formula  system  theory  remark  Zr 3d5/2 core-level binding energy (CLBE, from the surface's pre-adsorption vacuum level, aligned to one measured peak) [eV]
clean (-111)-oriented monoclinic ZrO2 surface  surface Zr atom (bonded to 6 O, and to N of the adsorbate; 1.0 Å below the adsorbate-free surface's top heavy atom; one of 3 alike) beside the adsorbed product of the step Hf(NEtMe)4 → Hf(NEtMe)3* + NEtMe*, coverage 0.75 per nm²  HSE06 ΔSCF on r²SCAN+rVV10 geometries  its lab check passed, but had no case like this; its calibration, in a metal, may not carry over; the product may have lower forms; less sure for a transition metal in a compound  186.69